* BiInTi6 [Amm2], neutral Ti vacancy defect (Vac(Ti)) (site 4 of 4), simulation box of 32 atoms: r2SCAN (remark: doubtful: the average over energy may be far from the value at the Fermi level itself, and can even change the other way) DOS near E_F (about ±0.4 eV) 1.164 states/eV per atom
* CuIrLa2Mg4 [Amm2], neutral interstitial O (O(i)), simulation box of 24 atoms: r2SCAN+D3(BJ) DOS near E_F (about ±0.4 eV) 0.524 states/eV per atom
* double perovskite MoCoBa2O6, W-for-Mo substitution (W(Mo)), sublattice concentration 1/4: MS1 DOS near E_F (about ±0.4 eV) 0.156 states/eV per atom, spin polarization ratio near the Fermi energy 80.16 %, net magnetic moment of the simulation cell (spin only) 4 μ_B, maximum local spin moment 1.319 μ_B
* SrMg4Ga2 [Cmmm]: r2SCAN+SOC DOS near E_F (about ±0.4 eV) 0.376 states/eV per atom
* Ru4TbP12 [Im-3]: r2SCAN DOS near E_F (about ±0.4 eV) 0.337 states/eV per atom, spin polarization ratio near the Fermi energy -51.73 %, maximum local spin moment 5.930 μ_B
* NiTe5 [P2/m]: N12 DOS near E_F (about ±0.4 eV) 0.495 states/eV per atom
* Sc7BCl12 [R-3]: r2SCAN DOS near E_F (about ±0.4 eV) 0.455 states/eV per atom
* AuCo2S4 [I41/amd], neutral Co vacancy defect (Vac(Co)), simulation box of 28 atoms: PBEsol DOS near E_F (about ±0.4 eV) 0.536 states/eV per atom